First-principles data

With r2SCAN meta-GGA, we obtain for an O atom (bonded to 2 In and 1 Ga; 2.87 Å from the defect) at an O vacancy holding two H (charge +2; as one H on metal and a hydroxyl; the missing O was bonded to 2 In and 1 Ga; nearest metals Ga at 1.8 Å, In at 2.1 Å, In at 3.0 Å, Ga at 3.7 Å and Ga at 3.7 Å) in InGaZnO4 in the amorphous phase (remark: such values missed their lab check; a learned potential made the glass) a C_Q (e²qQ/h) of ¹⁷O of 3.97 MHz and an EFG tensor asymmetry of 0.22.

Calculations on gaseous GaMe2(SMe) (name: (methanethiolato)dimethylgallium) with ωB97M-V//ωB97X-D3(BJ) yield a r_rms of the extra electron's orbital in the relaxed anion of 2.3 angstrom.

With harmonic transition-state theory on RPBE//rev-vdW-DF2, we obtain for the reaction EtCpH* → (EtCp)* + H* on Si-terminated NiSi2(111) (EtCpH: 1-ethylcyclopentadiene) a log10 of the forward rate coefficient in s⁻¹ at 200 °C of 5.9, a log10 of the forward rate coefficient in s⁻¹ at 300 °C of 7.4, a log10 of the forward rate coefficient in s⁻¹ at 400 °C of 8.4, a log10 of the site-normalized backward rate constant in s⁻¹ at unit coverages, 300 °C of 5.9 and a log10 γ at 300 °C, γ = reaction probability per gas-surface collision of -10.2.

With B2GP-PLYP-D3(BJ)//ωB97X-D3(BJ), we obtain for the process e⁻ + IrO(OH) → IrO + OH⁻ (dissociative attachment, gas phase) (remark: not checked against measurements; a ground state's spin is unsure) an Eth (thermochemical, 0 K) of 2.93 eV.

With HSE06-D3(BJ)//r2SCAN+rVV10, we obtain for the reaction Si-H* + Hf(NMe2)4 → Si-Hf(NMe2)3* + HNMe2 (ligand exchange on a hydrogen-ended surface) on 4H-SiC(0001), with one H on each top Si atom (0.98 nm² cell) (remark: not checked against measurements; on the hexagonally stacked one of this polytype's two terraces) an adsorption energy of the reactant before it reacts (negative values mean binding) of -0.80 eV and a reaction energy with both reactants and products at infinite separation of -0.05 eV.

Calculations on H2 adsorbed on a full inhibitor layer of HCOOH (bound by HCOOH + NH2* → CHO2* + NH3; 4.3 per nm²) on non-crystalline Si3N4 with 4.3 surface NH2 and 4.3 surface NH per square nanometer (1.16 nm² cell, gas at 10 Pa) with transition-state theory on ωB97M-V//r2SCAN+rVV10 (remark: r2SCAN+rVV10 missed its lab check on layers' densities and losses; one patch of a glass that a learned potential made; the slab has a lower form) yield a log10 of the equilibrium site occupancy (fraction of sites) by the intact molecule at 250 °C, neglecting reactions of -7.6.

Calculations on gaseous SOF2 (name: thionyl fluoride) with ωB97M-V//ωB97X-D3(BJ) (remark: not checked against measurements) yield a vertical ionization energy of 12.54 eV, an IE_ad of 12.17 eV and a vertical detachment energy of the anion of 3.53 eV.

Calculations on H2O adsorbed on a bare IrO2(110) slab (coverage 0.83 per nm², intact) with r2SCAN+rVV10 (remark: the thin slab distorts) yield a net Bader charge of the adsorbate of 0.13 e and an adsorbate-induced work function change of -0.39 eV.

With PBEsol + Kubo-Greenwood, we obtain for randomly placed Al atoms on Ti sites in Ti3Al (P63/mmc) (6.2 per 100 lattice sites, or 8% of the Ti sites, atoms at rest, averaged over directions) (remark: not checked against measurements; unreliable and perhaps mostly an artifact, as the method gives even the perfect crystal a sizable resistivity; the host has few or slow carriers, so it may be off severalfold) a residual electrical resistivity of 186 μΩ-cm and a residual resistivity per unit defect concentration of 30 μΩ cm per % of sites.

With r2SCAN ΔSCF on r2SCAN+rVV10 geometries, we obtain for a surface Ti atom (bonded to 6 N; 2.2 Å below the surface's top heavy atom; one of 13 alike) of bare TiN(100) (remark: its lab check passed, but had no case like this) a Ti 2p3/2 CLS relative to the substrate component of -0.18 eV, a Ti 2p3/2 core-level shift excluding final-state screening, relative to the same line of the substrate of -0.17 eV and a final-state component of the Ti 2p3/2 CLS (referenced to the substrate line) of -0.01 eV.

With r2SCAN meta-GGA, we obtain for an O atom (bonded to 3 Ga; 3.23 Å from the defect) at interstitial H (charge +1; as a hydroxyl; nearest metals Ga at 2.5 Å, Ga at 2.5 Å, Zn at 2.6 Å, Zn at 2.9 Å and Ga at 3.1 Å) in gallium zinc oxide (amorphous, 5 Ga per 1 Zn) (remark: not checked against measurements; a learned potential made the glass; without the cell's charged background, about 0.2 eV higher per unit of positive charge; with the core hole its sign may differ) an initial-state O 1s core-level binding energy shift relative to the O average in the defect-free film of 0.24 eV and a defect-induced initial-state shift in the O 1s binding energy of the same atom of 0.10 eV.

With r2SCAN meta-GGA, we obtain for an O atom (bonded to 2 In and 1 Zn; 2.61 Å from the defect) at an O vacancy holding one H (charge -1; as H on metal; the missing O was bonded to 3 In and 1 Zn; nearest metals Zn at 1.8 Å, In at 1.8 Å, In at 2.2 Å, Zn at 2.9 Å and In at 3.2 Å) in amorphous In-Zn oxide (In:Zn = 2:1) (remark: such values missed their lab check; a learned potential made the glass; it may ionize in a larger cell; metals trap two of the electrons, and in HSE06 such forms are almost never as stable as charge +1) a C_Q (e²qQ/h) of ¹⁷O of 3.72 MHz and an EFG tensor asymmetry of 0.19.

Calculations on the reaction HBr* + O* → OH* + Br* on Si-terminated hexagonal MoSi2(10-11) with RPBE//rev-vdW-DF2 yield an energy barrier measured from the isolated adsorbed reactants of 0.23 eV.

Calculations on a single As-for-Si substitution 0.6 Å under the mixed Co–Si termination of CoSi(100) with RPBE on rescaled rev-vdW-DF2 geometries (remark: the same calculation in rev-vdW-DF2 missed its lab check on pure metals) yield a segregation energy ΔE_seg referenced to a like site 4.4 Å beneath the surface (negative values favour this site) of -0.86 eV.

With LAK on r2SCAN geometries, we obtain for an O atom (bonded to 1 In and 3 Zn; 3.04 Å from the defect) at interstitial H (charge +1; as a hydroxyl; nearest metals Zn at 2.1 Å, Zn at 2.4 Å, In at 2.6 Å, In at 2.7 Å and Zn at 2.7 Å) in indium zinc oxide (amorphous, 1 In per 3 Zn) (remark: such values missed their lab check; a learned potential made the glass; includes a lasting rearrangement of the glass; the sign means little, as η is near 1) a C_Q (e²qQ/h) of ¹⁷O of -1.23 MHz.

With r2SCAN+rVV10, we obtain for trisilylamine adsorbed on bare Ge(100), with buckled dimers (p(2×2)) (coverage 0.78 per nm², intact) (remark: at best metastable, as a reacted form is lower in r2SCAN+rVV10) a closest bonding distance of adsorbate N to surface Ge of 2.21 angstrom, a largest Si-N bond length change, adsorbed minus free molecule of 0.075 angstrom and a largest Si-H bond length change, adsorbed minus free molecule of -0.011 angstrom.

Calculations on the reaction Ru(tmm)(CO)3 → C7H5O3Ru* + H* (by C-H scission; Ru(tmm)(CO)3 = tricarbonyl(trimethylenemethane)ruthenium) at a full inhibitor layer of butanethiol (bound by BuSH → C4H9S* + ½ H2; 5.4 per nm²) on clean Pt(111) surface (1.67 nm² cell, gas at 10 Pa) with transition-state theory on r2SCAN+rVV10 (remark: not checked against measurements; a surface atom is drawn up, over an unknown barrier; from a constrained structure, not a true saddle; with estimated vibrations) yield a log10 of the pre-exponential factor for the reaction from the adsorbed state in s⁻¹ at 250 °C of 11.8 and a log10 of the surface reaction rate constant relative to the adsorbed state, k in s⁻¹, T = 250 °C of -28.5.

With dielectric-dependent range-separated hybrid r2SCAN, we obtain for Hf on Se's site in free-standing monolayer 1T-HfSe2 (remark: such values missed their lab check) a (+2/+1) level relative to the valence band maximum of 0.94 eV, a (+2/+1) level's depth below the conduction band minimum of 1.11 eV, an ε(+2/+1) − E_vac of -5.55 eV, a (-1/-2) level relative to the valence band maximum of 2.10 eV, a (-1/-2) level's depth below the conduction band minimum of -0.04 eV and an ε(-1/-2) − E_vac of -4.40 eV.

With HSE06 ΔSCF on r2SCAN+rVV10 geometries, we obtain for an F atom (bonded to C, and to Al of the surface) of intact adsorbed CF3COOH on clean α-Al2O3(0001) (coverage 0.73 per nm²) (remark: not checked against measurements; at best metastable, as a reacted form is lower; a bond of the surface opens) a F 1s binding energy minus that of F bonded to C in gaseous CF3COOH of -1.35 eV.

Calculations on the reaction H* + H* → H2(g) (recombinative desorption) at the two atoms of one dimer (Si-H and Si-H) on otherwise clean Si(001)-2×1, with one P atom in the nearest like top site that isn't bonded to the site (2.36 nm² cell) with HSE06-D3(BJ)//r2SCAN+rVV10 (remark: r2SCAN+rVV10 missed its lab check on barriers) yield an Ea of 2.53 eV and an energy barrier of the reverse surface reaction, from adsorbed products of 0.52 eV.

Calculations on the gas-phase dissociative ionization e⁻ + IrCp(thf) → Ir(thf) + Cp⁺ + 2 e⁻ (thf: tetrahydrofuran) with ωB97M-V//ωB97X-D3(BJ) (remark: not checked against measurements; includes a large, rough spin-orbit shift; a ground state's spin is unsure) yield an Eth (thermochemical, 0 K) of 11.86 eV.

With r2SCAN+rVV10, we obtain for wurtzite GaN co-doped with Mg (8.33% of cation sites) and Hf (8.33% of cation sites) (stress-free, one quasi-random Ga40Mg4Hf4N48 cell) a crystal volume per cation-sublattice site of 23.42 Å^3, a c/a axial ratio of 1.607 and a ⟨u⟩ of 0.3806.

With ωB97M-V//ωB97X-D3(BJ), we obtain for gaseous MoO2Br (name: bromodioxomolybdenum) a Mo 4d component of the MO emptied upon vertical ionization of 58 %, an O 2p component of the MO emptied upon vertical ionization of 19 %, a Mo 5s component of the MO emptied upon vertical ionization of 15 %, a contribution from outside the free atoms' occupied shells to the orbital emptied by vertical ionisation of 5 % and a √⟨r²⟩ of the orbital emptied upon vertical ionization of 1.4 angstrom.

Calculations on F on O's site next to F on O's site in MgO (Fm-3m) (in its lowest form at each charge) with HSE06 hybrid DFT (remark: the pair may not be bound; not checked against measurements) yield a relaxation volume of the defect with charge +2, electron chemical potential at the VBM of 5.7 Å^3, a defect relaxation volume in charge state +2 at EF = E_CBM of 26.4 Å^3, a lowest (most negative or least positive) strain derivative of the formation energy among defect orientations, (001) biaxial tension, charge state +2, Fermi level at the valence band maximum of -88 meV/%, a largest (most positive) strain derivative of the formation energy among defect orientations, (001) biaxial tension, charge state +2, Fermi level at the valence band maximum of -77 meV/%, a dE_f/dε for uniaxial stress ∥ [110] (ε > 0 in tension, q = +2, EF = E_VBM, min. over orientations) of -44 meV/% and a max ∂E_form/∂ε for [110] uniaxial stress, tension positive, maximum taken over orientations, charge state q = +2, εF = VBM of -37 meV/%.